formula	space group	case	theory	remark	ΔH_f [eV per atom]
Bi2 Li4 Sr1	R-3m, #166	-	PBEsol	-	-0.69
tristrontium silicate	P4/ncc, #130	-	PBEsol	-	-3.04
Cd1 Ge1 Hg1 P4 Si1	I-4, #82	-	r2SCAN	-	-0.14
Mg1 O6 Si2 Sn1	R3, #146	sheet, 1 monolayer	r2SCAN+D3(BJ)	-	-2.54
Au1 Pt1	P4/nmm, #129	-	WC	doubtful: it includes the strain energy of another functional's geometry	0.04
Ta3Ru2Al	P4/mmm	-	HSE06	doubtful: it includes the strain energy of another functional's geometry	-0.39
IrSnS4	P2/m	sheet, 1 layer	r2SCAN-L	doubtful: it includes the strain energy of another functional's geometry	-0.41
O2 Pd1 Rb2	Immm, #71	-	LDA	doubtful: it includes the strain energy of another functional's geometry	-1.27
Rb2 Te5	C2/m, #12	-	HSE06	-	-0.60
Sr2Pd5AuGa2	P4mm	-	MACE-MPA-0 (machine-learned potential)	-	-0.62
Ca1 O6 Pb2 Ru1	P21/c, #14	-	SevenNet-l3i5 (machine-learned potential)	-	-1.42
Al10 Co1 Ni3 Ti2	Amm2, #38	-	rMS-RPBEl	doubtful: it includes the strain energy of another functional's geometry	-0.54
Ta3NbCo8	Imm2	-	PBEsol	-	-0.24
Hf1 N5 Ti3 Zr1	R3m, #160	-	MACE-MPA-0 (machine-learned potential)	-	-1.75
Br1 Ca2 Fe1 O3	P4/nmm, #129	-	LDA	not the ground state; doubtful: it includes the strain energy of another functional's geometry	-2.49
Ir1 Pd1 Te3	Cmc21, #36	-	PET-OMat-S (machine-learned potential)	-	-0.31